Calculated properties

DFT (PBEsol) predicts that tetragonal HgPbSe2 (space group #123) has an E_f of -0.29 eV per atom.
SevenNet-0 (machine-learned potential) predicts that hexagonal K2SeO (space group #187) has an E_f of -0.89 eV per atom.
DFT (PBEsol) predicts that monoclinic Zr2Nb2Si3Ge (space group #6) has an E_f of -0.49 eV per atom.
DFT (PBEsol) gives Cu2CdO4 (space group I41/amd) (remark: doubtful: it includes the strain energy of another functional's geometry) an E_f of -0.60 eV per atom.
SevenNet-l3i5 (machine-learned potential) gives trigonal LiGaOTe (space group #156) an E_f of -0.85 eV per atom.
r2SCAN meta-GGA gives tetragonal Hf2PbSiO8 (space group #119) (remark: doubtful: it includes the strain energy of another functional's geometry) an E_f of -2.79 eV per atom.
DFT (PBE) gives trigonal ZnSiCl6 (space group #143) an E_f of -0.92 eV per atom.
revPBE gives rhombohedral Cu2Cl3 (space group #167) (remark: doubtful: it includes the strain energy of another functional's geometry) an E_f of -0.34 eV per atom.
DFT (PBEsol) gives monoclinic In2GaAsSb2 (space group #5) (C2 configuration, 56% heteroatomic pairs) an E_f of 0.01 eV per atom.
optB88-vdW predicts that Hf3GeO8 (space group Cm) (remark: doubtful: it includes the strain energy of another functional's geometry) has an E_f of -3.24 eV per atom.
DFT (PBE) gives orthorhombic PbSi3C2Ge2 (space group #35) an E_f of 0.45 eV per atom.
DFT (PBEsol) gives Ba2SrSn3O9 (space group Cmmm) an E_f of -2.31 eV per atom.
MACE-MPA-0 (machine-learned potential) predicts that monoclinic Ti2Nb5 (space group #12) has an E_f of 0.01 eV per atom.
LAK predicts that W3NbSi8 (space group C2/m) (remark: doubtful: it includes the strain energy of another functional's geometry) has an E_f of -0.24 eV per atom.
DFT (PBE) predicts that tetragonal MgLaYO4 (space group #107) has an E_f of -3.14 eV per atom.
DFT (PBE) predicts that tetragonal CaAl2 (space group #139) has an E_f of -0.13 eV per atom. In the lab, CaAl2 (Fd-3m) shows a formation enthalpy of -100 kJ/mol, or -0.346 eV/atom.